First-principles data

freestanding (211)-oriented antipolar Pbca HfO$_{2}$ thin film with a thickness of 5 cation layers, indexing cell: 10.0 × 5.2 × 5.0 Å, in-plane lattice: relaxed, reference area: as cut, surfaces: bare by r2SCAN+rVV10 (remark: not checked against measurements) → lower principal in-plane strain from the bulk's lattice (positive if tensile) -1.32 %, higher principal in-plane strain from the bulk's lattice (positive if tensile) -1.17 %, energy gained by relaxing the in-plane lattice 14.2 meV per cation
slab model of the orthorhombic Pca21 Hf$_{0.5}$Zr$_{0.5}$O$_{2}$ (100) surface (free-standing, 4 cation layers), polar c axis, alternating Hf and Zr planes, relaxed in-plane lattice parameters, as-cut areas used, clean surfaces labeled by the as-cut polarization by r2SCAN+rVV10 (remark: not checked against measurements; the film left that phase as it relaxed, and what it became depends on the search) → lower principal in-plane strain from the bulk's lattice (positive if tensile) -6.71 %, higher principal in-plane strain from the bulk's lattice (positive if tensile) 7.89 %, energy gained by relaxing the in-plane lattice 195.0 meV per cation
t-ZrO$_{2}$ (001) slab in vacuum (P42/nmc, 8 cation layers), indexing cell: 3.6 × 3.6 × 5.2 Å, in-plane lattice: relaxed, reference area: as cut, surfaces: bare by r2SCAN+rVV10 (remark: not checked against measurements; the film left that phase as it relaxed, and what it became depends on the search) → lower principal in-plane strain from the bulk's lattice (positive if tensile) -5.49 %, higher principal in-plane strain from the bulk's lattice (positive if tensile) 6.57 %, energy gained by relaxing the in-plane lattice 69.6 meV per cation